DFT results

crystal; symmetry; system; theory; result
hexagonal MgAgB2; P-6m2; under 6 GPa; r2SCAN meta-GGA; "DOS within ~0.2 eV of E_F 0.255 states/eV per atom; average Fermi velocity 8.381 10⁵ m/s"
Sc2Ge2Te5; P-3m1; +1.6% biaxial strain in the (0001) plane; rev-vdW-DF2; cell volume per atom 29.1 Å3/atom